At the r2SCAN level, polar orthorhombic Hf$_{0.5}$Zr$_{0.5}$O$_2$ with Ge substituting for 9.38% of the cations (stress-free, one quasi-random Zr15Hf14Ge3O64 cell, uniform polarization reversal with oxygen crossing the cation planes, through Pbcm) (remark: not checked against measurements) shows a switching barrier of 193.9 meV per formula unit, an energy of the reversed state relative to the start, with the dopants left in place of -1.4 meV per formula unit and a spontaneous polarization (half the charge switched along c) of 84.6 μC/cm².

At the HSE06 on r2SCAN+rVV10 geometries level, polar orthorhombic (Pca21) Hf$_{0.5}$Zr$_{0.5}$O$_2$ with Sc on 6.25% of the cation sites and compensating vacancies on 1.56% of the O sites ((001) film at -3% biaxial strain, one quasi-random Hf15Zr15Sc2O63 cell, uniform polarization reversal through the tetragonal structure) (remark: not checked against measurements) shows a switching barrier of 43.8 meV per formula unit.